Computed values

With r²SCAN+rVV10, we obtain for Sb3SBr7 (Cm, monoclinic) an average volume of antimony atoms by Bader partitioning of 21.7 Å3, an average volume of sulfur atoms by Bader partitioning of 30.1 Å3 and an average volume of bromine atoms by Bader partitioning of 37.4 Å3.
With r²SCAN+rVV10, we obtain for Rb3Ce2PaTe6 (C2/m, monoclinic) an average volume of rubidium atoms by Bader partitioning of 30.0 Å3, an average volume of cerium atoms by Bader partitioning of 23.6 Å3, an average volume of protactinium atoms by Bader partitioning of 24.8 Å3 and an average volume of tellurium atoms by Bader partitioning of 51.8 Å3.
Calculations on PbMnIn4S8 (R3m) with DFT-r2SCAN yield an average volume of lead atoms by Bader partitioning of 27.6 Å3, an average volume of manganese atoms by Bader partitioning of 11.6 Å3, an average volume of indium atoms by Bader partitioning of 17.1 Å3 and an average volume of sulfur atoms by Bader partitioning of 28.5 Å3.
Calculations on Re4Si7 (Cm, monoclinic) with DFT-r2SCAN yield a 5d-projected electron count per Re site in the occupied bands of 6.3, a VBM-referenced center of mass of the occupied Re 5d partial DOS of -3.43 eV, a 3p-projected electron count per Si site in the occupied bands of 2.7 and a VBM-referenced center of mass of the occupied Si 3p partial DOS of -5.16 eV.